Computed values

Compound & System & Functional & Remark & Log10 of the uptake rate on Mo(110) over that on SiO2 (150 °C) & Log10 of the uptake rate on Mo(110) over that on SiO2 (250 °C) & Log10 of the uptake rate on Mo(110) over that on SiO2 (350 °C) \\
\hline
clean Mo(110) vs. amorphous SiO$_{2}$ with 4.1 OH/nm² & initial uptake of pentakis(dimethylamido)tantalum with no inhibitor, precursor partial pressure 10 Pa & transition-state theory on optB88-vdW//r²SCAN+rVV10 (no better than guessing on published processes) & r2SCAN+rVV10 missed its lab check on sticking probabilities; first steps on ideal surfaces, not a film's selectivity; one patch of a glass that a learned potential made; the slab has a lower form; this approach missed its lab check on selectivity; uptake on Mo(110) may be too high & 0.0 & 0.0 & 0.0 \\